When InSb (F-43m) with Mg on 3.12% of the In sites (4.5×10²⁰ cm⁻³) (periodic array of neutral dopants, at the undoped r2SCAN+rVV10 lattice, no spin-orbit coupling) is calculated with r²SCAN (remark: not checked against measurements), the no. of itinerant holes per dopant atom is 1.
We ran LAK on r2SCAN+rVV10 geometries on 2H-MoS2 (P63/mmc) with Sb on 1% of the S sites (3.7×10²⁰ cm⁻³) (bulk layered crystal, periodic array of neutral dopants, at the undoped r2SCAN+rVV10 lattice, no spin-orbit coupling) (remark: not checked against measurements) and found that its no. of itinerant holes per dopant atom is 1.
When Cd-doped GaP (F-43m, 6.25% of Ga sites substituted, 1.5×10²¹ cm⁻³) (neutral dopants arranged periodically, fixed undoped r2SCAN cell, without spin-orbit interaction) is calculated with TASK on r2SCAN geometries (remark: not checked against measurements), the no. of itinerant holes per dopant atom is 1.
We ran HSE06 on r2SCAN geometries on SiGe (F-43m) with Cd on 6.25% of the Si sites (1.5×10²¹ cm⁻³) (ordered alloy, periodic array of neutral dopants, at the undoped r2SCAN lattice, no spin-orbit coupling) (remark: not checked against measurements; one dopant per cell can't show mixed charge states) and found that its no. of itinerant holes per dopant atom is 2.
We ran LAK on r2SCAN geometries on Zn-substituted GaAlAs2 (P-4m2, 6.25% of Al atoms replaced, dopant density 6.8×10²⁰ cm⁻³) (chemically ordered alloy, periodic neutral impurities, r2SCAN lattice of the undoped host, spin-orbit coupling neglected) (remark: not checked against measurements) and found that its no. of itinerant holes per dopant atom is 1.
We ran LAK on r2SCAN geometries on BP (F-43m) with Ge on 3.12% of the P sites (1.3×10²¹ cm⁻³) (periodic array of neutral dopants, at the undoped r2SCAN lattice, no spin-orbit coupling) (remark: not checked against measurements) and found that its no. of itinerant holes per dopant atom is 1.
We ran LAK on r2SCAN geometries on cubic BN (F-43m) with Be on 6.25% of the B sites (5.3×10²¹ cm⁻³) (periodic array of neutral dopants, at the undoped r2SCAN lattice, no spin-orbit coupling) (remark: not checked against measurements) and found that its no. of itinerant holes per dopant atom is 1.
When 2H-MoSe2 (P63/mmc) with P on 1% of the Se sites (3.2×10²⁰ cm⁻³) (bulk layered crystal, periodic array of neutral dopants, at the undoped r2SCAN+rVV10 lattice, no spin-orbit coupling) is calculated with r2SCAN on r2SCAN+rVV10 geometries (remark: not checked against measurements), the no. of itinerant holes per dopant atom is 1.